First-principles data

gas-phase reaction GaMe2F → GaMeF + Me / CCSD(T)//PBE0-D3(BJ) (remark: not checked against measurements) / BDE_298: 318.5 kJ mol⁻¹
Si (silicon), Re_Si, charge +1, spin 1, about Td symmetry, nucleus: Si with 4 Si at 2.35 to 2.36 Å, 4.54 Å from the atom with the most spin, mean of 12 alike / r²SCAN on HSE06 geometries (remark: the isotropic part lacks core polarization) / Fermi-contact hyperfine coupling a for silicon-29: 1.12 MHz / ²⁹Si anisotropic hyperfine parameter b (with A∥ = a + 2b): -0.25 MHz
Cu₃Al (Pmmn), upper face (100), I parallel to the (100) plane and ⊥ [001], single grain, diffuse surfaces (p = 0), lattice parameters with a less than b / r²SCAN + a Boltzmann size-effect model (remark: not checked against measurements; its bulk resistivity comes from a calculation that missed its lab check) / ρ_film (5 nm, 295 K): 14.9 micro-ohm cm / ρ_film (10 nm, 295 K): 10.3 micro-ohm cm / ρ_film (20 nm, 295 K): 7.82 micro-ohm cm
model structure 3 for the SiO₂-on-Si(001) system, O atom (bonded to 3 Si at 1.75 to 1.82 Å; 2.1 Å from the defect's centre; 2.1 Å into the Si from the interface) at a regular Si-Si bond with added H (charge +1; 1.1 Å into the Si from the interface) in a stack / HSE06 ΔSCF (remark: atoms' shifts narrowly missed their lab check; one small model of the interface; the named bond stays whole, and another breaks; includes this model's interface dipole) / O 1s binding energy shift relative to the average inside the defect-free amorphous SiO₂: 0.58 eV
amorphous In-Ga-Zn oxide (In:Ga:Zn = 10:1:1), Zn atom (bonded to 4 O at 1.90 to 2.01 Å), defect-free, quenched sample 1 / r2SCAN (remark: such values missed their lab check; a learned potential made the glass; the sign means little, as η is near 1) / QCC C_Q for Zn-67: 17.9 MHz / asymmetry parameter η of the electric field gradient tensor: 0.99
I⁻ formation from gaseous CFClI by electron-induced ion-pair dissociation, leaving CFCl⁺ / PBE0-D3(BJ)//ωB97X-D3(BJ) (remark: not checked against measurements) / thermochemical threshold at 0 K: 8.46 eV
monoclinic HfO2 (P21/c), Ca on Hf's site next to Si on Hf's site, charge -2, C1 symmetry / RPBE at r²SCAN's lattice (remark: the structure may be metastable in r2SCAN) / ⟨d(Si–O)⟩ over 3 O neighbors of the defect Si: 1.662 angstrom
a-InZnO (In:Zn = 1:3), O atom (bonded to 1 In and 3 Zn; 2.65 Å from the defect) at interstitial H (charge +1; as a hydroxyl; nearest metals Zn at 2.3 Å, Zn at 2.3 Å, Zn at 2.5 Å, Zn at 2.5 Å and In at 2.6 Å) / r2SCAN (remark: not checked against measurements; a learned potential made the glass; without the cell's charged background, about 0.2 eV higher per unit of positive charge; with the core hole its sign may differ) / initial-state contribution to the O 1s binding energy shift from the average over O atoms in the defect-free film: -0.07 eV / initial-state O 1s core-level binding energy shift relative to the same atom in the defect-free structure: -0.01 eV
reaction Ti(CH3CH(CH3)O)(NH2)* → Ti(CH3CH(CH3)OH)(NH)* on N/Ti-terminated TiN(100) / optB88-vdW//rev-vdW-DF2 (remark: the same calculation in rev-vdW-DF2 missed its lab check) / barrier height from the adsorbed reactant to the transition state: 2.51 eV
Ti-substituted Pbca HfO₂ (antipolar orthorhombic), Ti/(all cations) = 12.5%, fully relaxed Hf₂₈Ti₄O₆₄ supercell, one special quasi-random structure / r²SCAN+rVV10 (remark: not checked against measurements) / calculated band gap (counting any defect levels): 3.3 eV
gas-phase formation of MoH(O)F₃ and SiH₃SiH₂F from MoOF₄ and Si₂H₆ via ligand exchange / r²SCAN-D4//ωB97X-D3(BJ) (remark: not checked against measurements) / enthalpy of reaction at 298 K: 13.8 kJ mol⁻¹
the gas-phase ligand exchange Rh(CH2CHCH2)3 + AlH(CH3)2 → RhH(CH2CHCH2)2 + Al(CH2CHCH2)(CH3)2 / PW6B95-D3(BJ)//ωB97X-D3(BJ) (remark: not checked against measurements) / enthalpy of reaction at 298 K: 4.3 kJ mol⁻¹
rutile TiO2, (101) film strained 25% of the way to the lattice of SnO2, space group P1, the ideal rutile cell's axes, single domain at 0 K and fixed strain / PBEsol (remark: the same calculation in r2SCAN+rVV10 missed its lab check; its symmetry isn't settled; undoped rutile TiO2 comes out much too soft) / smallest eigenvalue of the static dielectric tensor: 177 / principal static dielectric constant ε2 (ε1 ≤ ε2 ≤ ε3): 194 / largest principal zero-frequency dielectric constant: 680
wurtzite Al₀.₇₅Sc₀.₂₅N(0001) thin-film capacitor with its top and bottom Ni(111) electrodes shorted together, 8 cation planes thick, ordered alloy with zigzag chains of the rarer cation, fcc Ni strained to fit the film, abrupt single-domain model, at the interface that the polarization points toward / r²SCAN+rVV10 (remark: not checked against measurements) / density of atomic contacts across the interface between film-side Sc and electrode-side Ni: 19.5 per nm² / shortest Sc(film)–Ni(electrode) distance: 2.44 angstrom / average Sc(film)–Ni(electrode) contact distance: 3.15 angstrom / density of atomic contacts across the interface between film-side Al and electrode-side Ni: 22.3 per nm² / shortest Al(film)–Ni(electrode) distance: 2.46 angstrom / average Al(film)–Ni(electrode) contact distance: 2.65 angstrom
w-AlN:B with B at 16.7% of cation sites, (0001) film under +3% biaxial strain, one quasirandom Al₄₀B₈N₄₈ supercell, lowest of the unconstrained polarization-reversal paths found, 48 f.u. reversed / HSE06 on r²SCAN+rVV10 geometries (remark: not checked against measurements) / ferroelectric switching barrier: 68.0 meV per formula unit
one H2O molecule on free-standing monolayer h-BN with a six-atom hole (one ring) whose 6 rim atoms each carry one H / transition-state theory on rev-vdW-DF2 on r²SCAN+rVV10 geometries (remark: not checked against measurements; rough, by a factor of ten or more; no tunnelling) / log10 k (through-sheet barrier-crossing rate k in s⁻¹ per opening, from gas at 1 bar, 25 °C): -8.3 / log10 k (through-sheet barrier-crossing rate k in s⁻¹ per opening, from gas at 1 bar, 400 °C): -0.8